Calculated properties

PBE gives NaScSTe (space group P2/m) (Pm order with 67% unlike pairs) a theoretical E_gap of 0.00 eV.

PBEsol predicts that orthorhombic BeBa₂O₃ (space group Cmce) has a theoretical E_gap of 2.90 eV.

HSE06@PBE gives α-NaOH (space group Cmcm) a theoretical E_gap of 4.54 eV.

PBEsol gives orthorhombic Ni₂W₂CS (space group Pmn2₁) a theoretical E_gap of 0.00 eV.

PBEsol gives C15 Ni₂La (-3% biaxial strain in the (001) plane) a theoretical E_gap of 0.00 eV. When unstrained Ni2La (phase not stated) is measured, the band gap is 0 eV (a metal, no gap).

PBE0@PBE predicts that tetragonal SnMgO₂ (space group P4mm) (at 6 GPa) has a theoretical E_gap of 1.94 eV.

HSE06 gives tetragonal BiInSb₂ (space group P-4m2) (on the lattice of InAuSb2) a theoretical E_gap of 0.00 eV.

PBEsol gives tetragonal Ti₂ZrBa₃O₉ (space group P4mm) a theoretical E_gap of 1.78 eV.

LDA gives La3Ti2FeO9 (space group P4/mmm) (at 16 GPa) a theoretical E_gap of 0.00 eV.

PBE gives triclinic ordered Hf₀.₇₅Zr₀.₂₅O₂ (space group P-1) a theoretical E_gap of 4.42 eV.

PBE predicts that monoclinic ordered GeS₀.₇₅Se₁.₂₅ (space group C2) has a theoretical E_gap of 1.82 eV.

LDA gives tetragonal PdRh (space group P4/mmm) (-3.6% uniaxial strain along [110], other dimensions held) a theoretical E_gap of 0.00 eV.

PW91 gives PbZnSeTe (space group R3m) a theoretical E_gap of 0.68 eV.

HSE06 gives Al2AsP (space group P-4m2) (-1.5% uniaxial strain along [110], other dimensions held) a theoretical E_gap of 1.99 eV.

HSE06 predicts that rutile-type CuF₂ (space group P4₂/mnm) has a theoretical E_gap of 0.00 eV.

HSE06 predicts that Ta5NbN6 (space group P-6) has a theoretical E_gap of 0.00 eV.

HSE06@PBE gives monoclinic Nb₂YLaO₈ (space group C2) a theoretical E_gap of 5.72 eV.

WC gives trigonal Te (space group P3₁21) (+3.6% biaxial strain in the (0001) plane, other dimensions held) (remark: doubtful: the gap is so narrow that the bands may be crossed or inverted) a theoretical E_gap of 0.10 eV. When unstrained Te (P3121) is measured, the band gap is 0.32 eV (298 K).

PBE predicts that a two-dimensional structure of Hf₃Se₅Te has a theoretical E_gap of 0.19 eV.

PBE0@PBE gives a two-dimensional structure of WS₂ (+1.5% uniaxial strain along a shortest lattice vector) a theoretical E_gap of 2.88 eV.

HSE06 gives rhombohedral ordered MnHf₀.₅Ti₀.₅O₃ (space group R3) a theoretical E_gap of 2.62 eV.

GLLB-SC predicts that orthorhombic ordered TlGaSe₀.₅Te₁.₅ (space group Fmm2) (-1.5% uniaxial strain along [100]) (remark: doubtful: the k-points may have missed a band edge, or a crossing of bands) has a theoretical E_gap of 0.87 eV.

r2SCAN gives a two-dimensional structure of NbInS₃ (+1.5% biaxial strain in its plane) a theoretical E_gap of 0.00 eV.

HSE06 predicts that Hf2ZrTiO8 (space group I-42m) (+2% uniaxial strain along [110]) has a theoretical E_gap of 5.01 eV.